DFT results

r²SCAN run on monoclinic AuNiZn (No. 8) finished: cell volume per atom = 14 Å³/atom
r²SCAN run on TiNbGeC (P-6m2) finished: cell volume per atom = 14 Å³/atom
r²SCAN run on Ac2MgSnO6 (P21/c) finished: cell volume per atom = 14 Å³/atom
r2SCAN+rVV10 run on Cs2CeScSe4 (P-3m1) finished: cell volume per atom = 32 Å³/atom
r²SCAN run on tetragonal AuBa2Ir3Sn4 (No. 115) finished: cell volume per atom = 24 Å³/atom
r²SCAN run on orthorhombic B4TiV (No. 71) finished: cell volume per atom = 8 Å³/atom
r²SCAN run on CuPSe3 (P42/mnm) finished: cell volume per atom = 25 Å³/atom
r2SCAN+rVV10 run on triclinic IrRuTe6 (No. 2) finished: cell volume per atom = 25 Å³/atom
r2SCAN+rVV10 run on rhombohedral FLa8P3Se4 (No. 166) finished: cell volume per atom = 27 Å³/atom
r2SCAN+U run on tetragonal AlF6LiNi (No. 102) finished: cell volume per atom = 10 Å³/atom
r2SCAN+U run on NiTi4O4(PO4)4 (P21/c) finished: cell volume per atom = 12 Å³/atom
r²SCAN run on tetragonal CaMg2Y (No. 123) finished: cell volume per atom = 29 Å³/atom